| Compound | Symmetry | System | Method | Magnetic moment [μB per atom] |
|---|---|---|---|---|
| (100)-oriented TiVO₄ surface | Pmn2₁, orthorhombic | 7.3 Å thick film | GGA-PBE | 0.1 |
| Co | - | (0001) film, about 10 Å thick, with Pd for the outermost Co | GGA-PBE | 1.1 |
| (112̄0)-oriented CoAg surface | R3̄m, rhombohedral | 8.0 Å thick film | GGA-PBEsol | 0.8 |
| (111)-oriented Fe₃Ge surface | Pm3̄m, cubic | 10.5 Å thick film | GGA-PBE | 1.7 |